{"compound": "orthorhombic YAlO3 (001)/cubic TiN (100)", "method": "r2SCAN+rVV10", "remark": "an idealized interface; this method failed its lab check", "high-frequency (clamped-ion) inverse interface capacitance [m²/F]": 0.3, "EOT adder in the frozen-ion approximation [Å]": 0.1}
{"compound": "rhombohedral PtTe (0001)/monoclinic AlNbO4 (001)", "method": "r2SCAN+rVV10", "minimum distance across the interface d_min [Å]": 3.20, "interface dipole Δ [eV]": -0.24}
{"compound": "tetragonal ZnSnAs2 (110)/cubic InP (110)", "method": "r2SCAN+rVV10", "W_sep [J/m^2]": 1.63, "closest atomic contact across the interface [Å]": 2.34, "interface dipole Δ [eV]": 0.05}
{"compound": "NiSi(212)/Si(001) contact with N dopant atoms on interfacial Si sites", "system": "sheet concentration of 0.84×10¹⁴ atoms/cm²", "method": "r2SCAN", "remark": "another sort of site lies lower; an idealized interface; this method failed its lab check", "change in n-type Schottky barrier height (doped − undoped) [eV]": 0.01}
{"compound": "TiAl on a BAs (110) substrate", "method": "r2SCAN with HSE06 band edges", "remark": "this method failed a lab check: a barrier's change between two contacts on one III–V crystal; this method failed a lab check: a barrier's change between two nitrides or other such compounds on Si or Ge", "φ_Bn [eV]": 0.96, "φ_Bp [eV]": 0.80}
{"compound": "NiZn on a β-Ga2O3 (001) substrate", "method": "r2SCAN", "energy per unit interface area [J/m^2]": 1.60}
{"compound": "film of cubic MgO (100) on cubic ZnSe2 (100)", "method": "r2SCAN+rVV10 with HSE06 band edges", "VBM of MgO relative to ZnSe2 [eV]": -1.06, "CBM of MgO relative to ZnSe2 [eV]": 3.98}
{"compound": "I-42d AgAlS2(103) on I-42d CuGaSe2(103)", "method": "r2SCAN+rVV10", "remark": "not checked against measurements", "VBM of AgAlS2 relative to CuGaSe2 [eV]": -1.30, "CBM of AgAlS2 relative to CuGaSe2 [eV]": 0.65}
{"compound": "HfO2 (100) [Pca2_1]/cubic C (100)", "method": "r2SCAN+rVV10", "W_sep [J/m^2]": 2.96, "minimum distance across the interface d_min [Å]": 1.42, "interface dipole Δ [eV]": -1.36}
{"compound": "ScNiGa2 on a diamond (001) substrate", "method": "r2SCAN", "energy per unit interface area [J/m^2]": 3.76}
{"compound": "cubic Ni (111)/trigonal Mg4Ta2O9 (0001) interface", "method": "r2SCAN+rVV10 with HSE06 band edges", "remark": "this method failed a lab check: a barrier's change between two metals on one substrate", "φ_Bn [eV]": 3.14, "φ_Bp [eV]": 2.74}
{"compound": "Ta2C on Si(111)", "method": "r2SCAN with HSE06 band edges", "remark": "this method failed its lab check", "φ_Bn [eV]": 0.31, "φ_Bp [eV]": 0.81}